Simulation summary

## wurtzite GaN (P63mc, #186), pair made of Al replacing Ga and Be replacing Ga, charge 0, spin 1/2, about Cs symmetry, nucleus: Ga with 4 N at 1.94 to 1.95 Å, 4.39 Å from the atom with the most spin, mean of 2 alike
PBEsol on HSE06 geometries results
remark: the isotropic part lacks core polarization
A_iso(⁶⁹Ga): -9.03 MHz
axial hyperfine coupling constant b of ⁶⁹Ga (with A∥ = a + 2b): 0.88 MHz

## cubic GaAs, W replacing Ga, charge 0, spin 1/2, about D2d symmetry, nucleus: Ga with 4 As at 2.45 to 2.47 Å, 4.02 Å from the atom with the most spin, mean of 4 alike
r2SCAN on HSE06 geometries results
remark: the ground state is unsure; the isotropic part lacks core polarization; in a test radical the isotropic part was over 25% off the all-electron value
A_iso(⁶⁹Ga): 143 MHz
axial hyperfine coupling constant b of ⁶⁹Ga (with A∥ = a + 2b): 7.08 MHz

## β-Ga2O3 (C2/m, #12), Ir replacing Ga, charge +2, spin 1, on the Ga site with 6 O at a mean 2.00 Å, about Cs symmetry, nucleus: Ga with 6 O at 1.91 to 2.11 Å, 3.13 Å from the atom with the most spin, mean of 2 alike
HSE06 results
remark: the isotropic part lacks core polarization
A_iso(⁶⁹Ga): -10.9 MHz
axial hyperfine coupling constant b of ⁶⁹Ga (with A∥ = a + 2b): 0.34 MHz

## cubic GaP, antisite Ga on the P sublattice, charge -1, spin 1/2, about Cs symmetry, nucleus: Ga with 1 Ga at 2.35 Å and 3 P at 2.37 to 2.38 Å, 2.35 Å from the atom with the most spin
PBEsol on HSE06 geometries results
remark: the isotropic part lacks core polarization
A_iso(⁶⁹Ga): -48.0 MHz
axial hyperfine coupling constant b of ⁶⁹Ga (with A∥ = a + 2b): 0.17 MHz